## In<sub>2</sub>Se<sub>4</sub>SnY (space group P2/m, no. 10), Sb<sub>Sn</sub> center, 1-in-4 replacement
optB88-vdW results
remark: doubtful: it includes the strain energy of another functional's geometry
substitutional energy: 0.4 eV

## Al<sub>2</sub>Ga<sub>6</sub>S<sub>3</sub>Se<sub>5</sub> (space group P3m1, no. 156), P<sub>S</sub> center (site 2 of 3), 1-in-9 replacement
r2SCAN+D3(BJ) results
substitutional energy: 2.0 eV

## ZrSnSe4 (space group Cmc21), Br substituting for Se (site 4 of 4), 1 in 24
HSE06+D3(BJ) results
remark: doubtful: it includes the strain energy of another functional's geometry
substitutional energy: -0.3 eV

## 3R-AlCuO<sub>2</sub>, Ga<sub>Cu</sub> center, 1-in-7 replacement
PET-OMAD-S (machine-learned potential) results
substitutional energy: 0.2 eV

## CdP<sub>2</sub> (space group Pna2<sub>1</sub>, no. 33), Ni<sub>Cd</sub> center, 1-in-8 replacement
PBEsol results
substitutional energy: 0.6 eV

## Ca<sub>2</sub>Ni<sub>12</sub>P<sub>7</sub> (space group P-6, no. 174), Te<sub>P</sub> center (9-fold site), 1-in-14 replacement
r2SCAN results
substitutional energy: 1.8 eV

## Ge<sub>3</sub>Sc<sub>5</sub> (space group P6<sub>3</sub>/mcm, no. 193), In<sub>Sc</sub> center (8-fold site), 1-in-20 replacement
PET-OMat-S (machine-learned potential) results
substitutional energy: 1.7 eV

## Sr3AlO4F (space group I4/mcm), Ge substituting for Al, 1 in 4
PBEsol results
remark: doubtful: two programs disagree under PBEsol
substitutional energy: 5.1 eV

## HfIr<sub>6</sub>Zr (space group P4/mmm, no. 123), vanadium atom occupying a Zr lattice site, 1-in-4 replacement
OFR2 results
remark: doubtful: it includes the strain energy of another functional's geometry
substitutional energy: 1.1 eV

## HfTi4Se8Te2 (space group P-3m1), Zr substituting for Ti (site 1 of 2), 1 in 12
HSE06+D3(BJ) results
substitutional energy: -0.7 eV

## Mg<sub>3</sub>Pd<sub>4</sub>Y (space group P4/mmm, no. 123), Sc<sub>Y</sub> center, 1-in-4 replacement
MACE-MPA-0 (machine-learned potential) results
substitutional energy: -0.2 eV

## Co<sub>3</sub>CrTa<sub>2</sub> (space group R-3m, no. 166), Mn<sub>Co</sub> center, 1-in-12 replacement
HSE06 results
substitutional energy: 1.2 eV

## Pd<sub>2</sub>V<sub>3</sub> (space group I4/mmm, no. 139), W<sub>V</sub> center (13-fold site), 1-in-15 replacement
r2SCAN-L results
remark: doubtful: it includes the strain energy of another functional's geometry
substitutional energy: 0.5 eV

## Ag<sub>2</sub>InY<sub>5</sub> (space group I4/mcm, no. 140), Hg<sub>In</sub> center, 1-in-4 replacement
SOGGA results
remark: doubtful: it includes the strain energy of another functional's geometry
substitutional energy: 0.1 eV

## Ga<sub>4</sub>Pd<sub>6</sub>Y (space group P-6m2, no. 187), Cd<sub>Ga</sub> center (9-fold site), 1-in-12 replacement
HSE06 results
remark: doubtful: it includes the strain energy of another functional's geometry
substitutional energy: 1.5 eV

## AuPd<sub>2</sub>Zr (space group I4/mmm, no. 139), Cu<sub>Pd</sub> center, 1-in-16 replacement
r2SCAN+SOC results
remark: doubtful: it includes the strain energy of another functional's geometry
substitutional energy: 1.1 eV

## Cu11Sb3 (space group Pm), Co substituting for Cu (site 6 of 6), 1 in 22
HSE06 results
substitutional energy: 0.1 eV

## tetradymite-type Sb<sub>2</sub>SeTe<sub>2</sub>, As<sub>Se</sub> center, 1-in-13 replacement
MACE-MPA-0+D3(BJ) (machine-learned potential) results
substitutional energy: 0.9 eV

## Au<sub>2</sub>BaCa (space group P4/mmm, no. 123), Zr<sub>Ca</sub> center, 1-in-8 replacement
MS-PBEl results
remark: doubtful: it includes the strain energy of another functional's geometry
substitutional energy: 0.6 eV

## CoPdP (space group P4/nmm), Rh substituting for Co, 1 in 8
AM05 results
remark: doubtful: it includes the strain energy of another functional's geometry
substitutional energy: 0.3 eV

## Al<sub>2</sub>Ga<sub>3</sub>InN<sub>6</sub> (space group P31m, no. 157), P<sub>N</sub> center (next to 1 Al and 3 Ga), 1-in-18 replacement
HSE06 results
remark: doubtful: it includes the strain energy of another functional's geometry
substitutional energy: 2.3 eV

## Mg4NbRh5 (space group P4/mmm), Zr substituting for Nb, 1 in 4
PBEsol results
substitutional energy: -1.0 eV

## TaSi2 (space group P3212), Pb substituting for Ta, 1 in 9
PET-OMAD-S (machine-learned potential) results
substitutional energy: 6.0 eV

## AlPd (space group P2<sub>1</sub>3, no. 198), Ir<sub>Al</sub> center, 1-in-16 replacement
optB88-vdW results
remark: doubtful: it includes the strain energy of another functional's geometry
substitutional energy: 2.4 eV

## stannite Cu<sub>2</sub>GeHgS<sub>4</sub> (space group I-42m, no. 121), Si<sub>Hg</sub> center, 1-in-4 replacement
TM results
remark: doubtful: it includes the strain energy of another functional's geometry
substitutional energy: 0.6 eV

## GeS<sub>2</sub> (space group P4<sub>2</sub>/nmc, no. 137), Bi<sub>Ge</sub> center, 1-in-8 replacement
r2SCAN+D3(BJ) results
substitutional energy: 1.7 eV

## La2NiGa8 (space group Cmmm), Zn substituting for Ga (site 2 of 3), 1 in 24
r2SCAN results
remark: doubtful: the cells may differ in a second way, such as a distortion that only some of them made, so their differences needn't come from the stated change
substitutional energy: 0.2 eV

## CGeSi (space group I-4m2, no. 119), As<sub>Si</sub> center, 1-in-10 replacement
r2SCAN+SOC results
remark: doubtful: it includes the strain energy of another functional's geometry
substitutional energy: 1.4 eV

## Sc5SnBi4 (space group I4/m), As substituting for Bi, 1 in 12
PBEsol results
substitutional energy: -1.1 eV

## CsKMgPb (space group Ama2, no. 40), Na<sub>K</sub> center, 1-in-8 replacement
PBEsol results
substitutional energy: 0.3 eV

## Al<sub>3</sub>Ga<sub>5</sub>N<sub>6</sub>P<sub>2</sub> (space group Cm, no. 8), B<sub>Al</sub> center (site 3 of 3), 1-in-6 replacement
PBEsol results
substitutional energy: 2.2 eV

## FeNi<sub>6</sub>Rh (space group P4/mmm, no. 123), Mn<sub>Fe</sub> center, 1-in-4 replacement
r2SCAN results
remark: doubtful: it includes the strain energy of another functional's geometry
substitutional energy: -0.4 eV